First-principles data

Within r2SCAN ΔSCF, a Zn atom (with a share of the trapped electrons; neighbours O at 1.93, 2.05 and 2.20 Å; nearest metal Ga at 2.39 Å; 4.01 Å from the defect) at interstitial H (charge -1; as a hydroxyl; nearest metals Ga at 2.4 Å, Zn at 2.5 Å, Zn at 2.6 Å, In at 2.7 Å and In at 2.8 Å) in a-InGaZnO4 cooled at a rate of 3 × 10¹² K/s (remark: not checked against measurements; a learned potential made the glass; metals trap two of the electrons, and in HSE06 such forms are almost never as stable as charge +1; includes a lasting rearrangement of the glass; without the cell's charged background, about 0.2 eV higher per unit of positive charge) is found to have a Zn 2p binding energy relative to the average for zinc in the defect-free film of 0.12 eV.
a Si dangling bond (three O back bonds) near the SiO2/Si(001) interface (model 2) (2.6 Å into the amorphous SiO2 from interface 1, total charge 0, reaction: Si• + HF → Si-F + H) was studied in r²SCAN (remark: one path at one site in one model; the released atom ends up bonded, not free; the reactants have a lower arrangement; not checked against measurements), where its energy change from the isolated neutral dangling bond and gaseous HF to the initial state equals 0.24 eV.